When LiBiO3 (Pnna) is calculated with DFT-r2SCAN, the volumetric mass density is 7.18 g/cc, the formation energy with respect to competing phases is 12 meV per atom and the E_coh is 3.81 eV/atom.
We ran DFT-r2SCAN on ScTiFe2 (Fm-3m) and found that its volumetric mass density is 5.58 g/cc, its formation energy with respect to competing phases is 169 meV per atom, its E_coh is 4.52 eV/atom and its Fermi-level density of states is 1.24 per eV per atom.
When BiIrTe (pyrite type, Pa-3) is measured, the density is 12.79 g/cm³ (298 K, X-ray density). When BiIrTe (P213) is calculated with DFT-r2SCAN, the volumetric mass density is 12.40 g/cc, the formation energy with respect to competing phases is -84 meV per atom and the E_coh is 4.18 eV/atom.
When HgMoF₃ (No. 221) is calculated with DFT-PBE, the volumetric mass density is 7.59 g/cc, the formation energy with respect to competing phases is 285 meV per atom and the E_coh is 3.50 eV/atom.
We ran r2SCAN+rVV10 on LiAgPdI6 (C2) and found that its volumetric mass density is 5.69 g/cc, its formation energy with respect to competing phases is 12 meV per atom and its E_coh is 2.44 eV/atom.
We ran DFT-r2SCAN on Tm4SeS5 (P1) and found that its volumetric mass density is 5.95 g/cc.
When UWB₄ (No. 55) is calculated with DFT-r2SCAN, the volumetric mass density is 12.15 g/cc, the formation energy with respect to competing phases is -14 meV per atom, the E_coh is 6.91 eV/atom and the Fermi-level density of states is 0.36 per eV per atom.
We ran DFT-r2SCAN on NaTaSe₃ (No. 36) and found that its volumetric mass density is 5.32 g/cc, its formation energy with respect to competing phases is 30 meV per atom, its E_coh is 4.25 eV/atom and its Fermi-level density of states is 0.082 per eV per atom.